Calculated properties

crystal & space group & functional & lightness (L*) & a* coordinate in CIELAB color space & b* (CIELAB color) & CIELAB chroma C* \\
\hline
Y-Ni-Ga compound Y$_3$Ni$_2$Ga$_7$ & Cmmm, orthorhombic & r2SCAN & 78 & 4 & 8 & 9 \\
Ca-Pt-Al compound CaPtAl$_{11}$ & C2/m, monoclinic & r2SCAN & 90 & 0.00 & 0.00 & 0.00 \\
Y2ZrGa9 & P4/mmm & r2SCAN & 85 & -1 & 0.00 & 1 \\
Y$_2$GeSb & Cmcm, orthorhombic & r2SCAN+rVV10 & 71 & -1 & -3 & 3 \\
Rh-Pd-Al compound RhPdAl$_2$ & P4/mmm, tetragonal & r2SCAN & 74 & 2 & 19 & 19 \\
hexagonal gadolinium disilicide & - & r2SCAN & 84 & 1 & 3 & 3 \\
scandium zinc germanide (ScZn$_2$Ge$_2$) & Cmcm, orthorhombic & r2SCAN & 83 & -1 & 0.00 & 1 \\
bismuth telluride (Bi$_2$Te) & I4$_1$/amd, tetragonal & r2SCAN+rVV10 & 82 & 1 & 1 & 2 \\